- Ir4Al in #87, (110)-oriented surface, 8.5 Å film: DFT (LDA) calculated VBM–CBM gap 0.00 eV